First-principles data

Task: estimate the PBEsol+SOC result for Ag3Fe3O4 (R-3m) (keeping the Ag3Au3O4 lattice).
Answer: DOS near EF (about ±0.2 eV) 0.718 states/eV per atom, largest atomic spin magnetic moment 3.273 μ_B and maximum magnitude of the site-projected orbital moment 0.107 μ_B

Task: estimate the optB88-vdW result for ordered Hf0.5Zr0.25Ti0.25N (Pmm2).
Answer: DOS near EF (about ±0.2 eV) 0.350 states/eV per atom

Q: What does HSE give for In4BSb5 (R3m)?
A: The DOS near EF (about ±0.2 eV) is 0.046 states/eV per atom.

Q: What does WC give for Au2Nb (P6/mmm) (P = 4 GPa)?
A: The DOS near EF (about ±0.2 eV) is 0.315 states/eV per atom and the ⟨vF⟩ is 6.165 10⁵ m/s.